Calculated properties

At the HSE06 hybrid DFT level, V_O in tetragonal GeO2 (in its lowest form at each charge) (remark: not checked against measurements) shows a ΔEf (q = +2, EF = E_VBM) at a hydrostatic volume change ΔV/V0 = -1.5% of 74 meV, a ΔEf (q = +2, EF = E_VBM) at a hydrostatic volume change ΔV/V0 = +1.5% of -93 meV, a formation energy at -2% (001) biaxial strain relative to the unstrained crystal, charge state +2, Fermi level at the valence band maximum of 29 meV, a formation energy at +2% (001) biaxial strain relative to the unstrained crystal, charge state +2, Fermi level at the valence band maximum of -202 meV, a strain-induced shift in formation energy for charge state q = +2 with EF at the valence band maximum, uniaxial stress along [100], ε = -1% of -2 meV and a strain-induced shift in formation energy for charge state q = +2 with EF at the valence band maximum, uniaxial stress along [100], ε = +1% of -32 meV. At the HSE06 on r²SCAN geometries level, F substituting for C at the 90° C-core basal Shockley partial in CSi in P6_3mc (4H polytype, Burgers vector 1/3⟨1-100⟩, line along ⟨11-20⟩, glide plane (0001), core structure: glide set, with the double-period reconstruction, one defect per 12.3 Å of line) (remark: the same calculation in r2SCAN missed its lab check in Si) shows a segregation energy to the dislocation for charge state +1, sign chosen so that positive means attraction of 3.62 eV and a segregation energy to the dislocation for charge state -1, sign chosen so that positive means attraction of 4.27 eV. According to ωB97M-V/C-PCM//B3LYP-D4, the aqueous Si(OH)2F-OSi(OH)3 + OH⁻ reaction (Si–O cleavage, SiO2 cluster model) (2 further explicit waters, etchant at 1 mol/L, an alternative to the lowest path found, associative path) (remark: this method missed its lab check) has an effective activation Gibbs energy at 25 °C (maximum rise above the lowest preceding minimum, reactants included) of 44.9 kJ/mol. At the r2SCAN meta-GGA level, F_O in alpha-quartz O2Si in P3_221 (charge +1) (remark: such values missed their lab check; the frozen core may make Si's shifts 10 to 20% too large) shows a Si 2p binding energy shift relative to defect-free bulk in the initial-state approximation (single atom 1.7 Å from the defect centre) of 2.13 eV, a Si 2p binding energy shift relative to defect-free bulk in the initial-state approximation (single atom 1.8 Å from the defect centre) of 2.17 eV and a Si 2p binding energy shift relative to defect-free bulk in the initial-state approximation (single atom 3.6 Å from the defect centre) of 0.92 eV. According to RPBE + Boltzmann transport, B2 CuSc (remark: the same calculation in r2SCAN missed its lab check) has an electron mean free path at 295 K, ρλ/ρph of 5.18 nm and a current-weighted mean electron scattering length λ_mfp at 295 K of 5.35 nm. At the HSE06 on r²SCAN+rVV10 geometries level, polar orthorhombic (Pca21) HfO2 with Si on 6.25% of the cation sites (clamped to the polar phase's (001) plane at +2% biaxial strain, in its own lowest orientation, one quasi-random Hf30Si2O64 cell) (remark: not checked against measurements) shows a calculated E_gap (counting any defect levels) of 6.15 eV. At the RPBE//r²SCAN+rVV10 level, the etch step (*Ge)2Si(OH)2 + H2O(g) + H2O(g) → (*Ge)Si(OH)3 + *GeH + H2O(g) (H2O breaking the Si-Ge back bond, with a second H2O as the proton's relay; once the site has reacted with 1 H2O) on hydrogen-passivated Si0.5Ge0.5(100)-2×1 surface with a single H bonded to every dimer atom (at the Si that starts bonded to O at 1.64, O at 1.65, Ge at 2.38 and Ge at 2.39 Å, whose 2.38 Å bond breaks, 1.22 nm² cell) (remark: r2SCAN+rVV10 missed its lab check on barriers; a higher saddle may lie on the way; one random arrangement of the alloy; the saddle covers only part of the step) shows an activation energy from the adsorbed state of 1.61 eV, a transition state energy ETS referenced to the free reactants of 1.14 eV and a reverse barrier height measured from the adsorbed product state of 1.33 eV. At the r²SCAN ΔSCF level, an O atom (of a hydroxyl; neighbours Zn at 2.04 Å (which has 4 O), Zn at 2.08 Å (4 O), Ga at 2.17 Å (3 O); H at 0.979 Å; 0.98 Å from the defect) at interstitial H (charge -1; as a hydroxyl; nearest metals Zn at 2.4 Å, Zn at 2.5 Å, Ga at 2.5 Å, Zn at 2.9 Å and Zn at 3.1 Å) in InGaZnO4 (amorphous, quench rate = 270 K/ps) (remark: a learned potential made the glass; metals trap two of the electrons, and in HSE06 such forms are almost never as stable as charge +1; without the cell's charged background, about 0.2 eV higher per unit of positive charge) shows an O 1s core-level binding energy shift relative to the O average in the defect-free film of 1.57 eV. According to ωB97M-V/SMD//B3LYP-D4, the intermediate in the aqueous cleavage of the In-N bond of InCl2(H2O)-NH2 (a cluster model of InN) by HF (3 further explicit waters, etchant at 1 mol/L, a path on which the metal first binds the new group; at this point: with the bond whole and a new group other than water on the metal) has a Wiberg index of the scissile In–N bond to the leaving group of 0.34, a q_IAO(central In) of 1.35 e, an IAO partial charge of the leaving nitrogen atom of -0.81 e and a WBI of the newly formed In–F bond of 0.38. At the r²SCAN-D4//ωB97X-D3(BJ) level, the gas-phase dissociative electron attachment e⁻ + AsHPh → AsPh⁻ + H (remark: not checked against measurements) shows a thermodynamic energy threshold E_thr at 0 K of 1.63 eV. According to RPBE, H/Ni(100) (single adatom) has a nearest-neighbour distance to Ni at the saddle point for the most facile hop of 1.64 Å, a vertical distance above the clean surface's outermost atom at the saddle of the minimum-barrier hop of 0.99 Å, a Bader charge at the saddle point of the lowest-barrier hop of -0.25 e and an absolute Hirshfeld spin moment of the adatom at the saddle point of the easiest hop of 0.01 Bohr magnetons. According to DD-PBE0 on r²SCAN geometries, interstitially incorporated Al in amorphous Na2Si2O5 (mean over cells' lowest sites) (remark: not checked against measurements; a learned potential made the glass; charge or spin leaves the guest in some cells; a charge between them is left out, as it didn't stay on the guest) has a (0/+3) CTL above the VBM of 6.09 eV.